Computed values

r²SCAN with HSE06 band edges predicts that N(O) in scheelite-type KTcO4 (at the allowed chemical potentials that minimize its formation energy) has a defect formation energy of the +2 charge state for EF at the valence band edge of -0.29 eV.
r²SCAN with HSE06 band edges gives V on Y's site in scheelite-type YVO4 (I41/a) (in the growth that favours it most) a defect formation energy of the +2 charge state for EF at the valence band edge of -2.50 eV, a defect formation energy of the +1 charge state for EF at the valence band edge of -0.58 eV, a defect formation energy of the 0 charge state for EF at the valence band edge of 1.70 eV and a defect formation energy of the -1 charge state for EF at the valence band edge of 4.84 eV.